DFT results

substitutional Ni on the Al site at the 52.2° Σ75 (3 -4 0)/(2 -11 10) asymmetric grain boundary in CsCl-type NiAl, lowest-energy configuration found, 3.25 antisites/nm² by LAK + Landauer transport (remark: the same calculation in r2SCAN missed its lab check on pure metals' clean boundaries; may depend on the cell's size; may not be converged) -> RA 0.812 fΩ m², ⟨R⟩ for electrons impinging from the (3 -4 0) grain 45.2 %, ⟨R⟩ for electrons impinging from the (2 -11 10) grain 45.8 %, G/A (Landauer) 0.5607 ×10¹⁵ S/m²
gaseous In(OH)2 by PBE0-D3(BJ) -> dipole moment 3.53 D, orbital energy of the HOMO -6.45 eV, calculated E_gap (HOMO-LUMO) 2.84 eV, zero-point vibrational energy (ZPVE) 66.2 kJ mol⁻¹, standard-state entropy at 298 K 306 J/(mol K), harmonic frequency of the strongest IR band 272 cm-1
hydroxylated monoclinic HfO2(001), with 7.6 bridging OH per nm², after adsorbing 1.9 HCl per nm², reaction HCl(g) → HCl(surface, split or whole), 1.05 nm² cell by RPBE//r2SCAN+rVV10 (remark: not checked against measurements) -> ΔEr averaged over coverage from 0 to this value -0.78 eV, ΔEr averaged over the coverage interval starting at 0.9 nm⁻² and ending at this coverage -0.77 eV
CH3CH(CH3)CH2CH(CH3)CH3 adsorbed on Ru(10-15) by optB88-vdW//rev-vdW-DF2 (remark: the same calculation in rev-vdW-DF2 missed its lab check on binding energies) -> ΔG_ads (harmonic approximation, 200 °C, 10 Pa) 0.13 eV, ΔG_ads (harmonic approximation, 300 °C, 10 Pa) 0.39 eV, ΔG_ads (harmonic approximation, 400 °C, 10 Pa) 0.65 eV
SiC (space group P63mc), single Shockley stacking fault (4,2) on (0001), 6H polytype, Zhdanov numbers counted towards the Si face, under 3% tensile strain along the plane's normal, counting the work against that constant stress by LDA on r2SCAN geometries -> electron potential-energy step across the fault, towards the cation face 0.000 eV
CoCp(CO) adsorbed on Al/Co-terminated CoAl(110) by rev-vdW-DF2 -> net Bader charge of the adsorbate -1.23 e, work function change upon adsorption at one adsorbate per 0.91 nm² -0.66 eV, top harmonic vibrational frequency of the adsorbed species 3152 cm-1
a-InGaZnO (In:Ga:Zn = 1:1:4), Zn atom (bonded to 4 O; 3.58 Å from the defect) at an O vacancy (charge 0; the missing O was bonded to 1 In, 1 Ga and 1 Zn; nearest metals Ga at 1.4 Å, In at 1.8 Å, Zn at 2.5 Å, In at 3.5 Å and In at 3.5 Å) by DFT-r2SCAN (remark: not checked against measurements; a learned potential made the glass; with the core hole its sign may differ) -> Zn 1s BE shift (initial state only) vs. mean Zn BE of the defect-free film 0.51 eV, initial-state chemical shift of the Zn 1s XPS binding energy from the same atom's defect-free value 0.04 eV
β-Ga2O3 (space group C2/m), Sb on Ga's site, charge +2, on the Ga site with 6 O at 1.94 to 2.07 Å by DFT-r2SCAN (remark: such values missed their lab check, which had only other elements) -> Ga 2p ΔBE (initial state, defective minus perfect crystal, 2-atom average at 3.1 Å from the defect center) 0.94 eV, Ga 2p ΔBE (initial state, defective minus perfect crystal, 2-atom average at 3.2 Å from the defect center) 0.91 eV, initial-state Ga 2p core-level binding-energy shift relative to the perfect crystal (single atom 3.4 Å from the defect center, lower value of the 2 inequivalent sites at that distance) 0.73 eV, initial-state Ga 2p core-level binding energy shift relative to the pristine crystal, averaged over 3 atoms at 3.4 Å from the defect center (higher value of 2 inequivalent site types at that distance) 0.84 eV
CH3-Si(111) (every atop Si site bearing one CH3), etch step (*Si)3Si(CH3) + H2O(g) → (*Si)2Si(CH3)(OH) + *SiH (H2O breaking the Si-Si back bond), cell area 1.15 nm² by HSE06-D3(BJ)//r2SCAN+rVV10 with a ωB97M-V cluster correction (remark: r2SCAN+rVV10 missed its lab check on barriers) -> activation barrier relative to the adsorbed reactants 2.86 eV, saddle-point energy relative to the separated-reactant asymptote 2.76 eV, reverse barrier 2.06 eV, Ea,overall (largest value of later-state energy minus earlier-state energy) 2.86 eV
wurtzite GaN co-doped with Be (25% of cation sites) and Sn (25% of cation sites), zero pressure, one Ga24Be12Sn12N48 SQS, single-domain state by DFT-r2SCAN (remark: not checked against measurements) -> C11 308 GPa, C12 109 GPa, C13 96 GPa, C33 329 GPa, C44 89 GPa
WO2(OH)⁻(g) → WO(OH)(g) + O⁻(g) by ωB97M-V//ωB97X-D3(BJ) (remark: not checked against measurements) -> fragmentation energy at 0 K 7.85 eV
amorphous In-Ga-Zn oxide (In:Ga:Zn = 5:1:3), O atom (bonded to 1 In and 2 Zn; to 2 In and 2 Zn without the defect; 3.23 Å from the defect) at interstitial H (charge -1; as a hydroxyl; nearest metals Zn at 2.7 Å, In at 2.8 Å, In at 2.8 Å, In at 2.8 Å and Zn at 2.9 Å) by HSE06 on r2SCAN geometries (remark: such values missed their lab check; a learned potential made the glass; it may ionize in a larger cell; metals trap two of the electrons, and in HSE06 such forms are almost never as stable as charge +1; includes a lasting rearrangement of the glass; the sign means little, as η is near 1) -> oxygen-17 quadrupolar coupling C_Q 4.21 MHz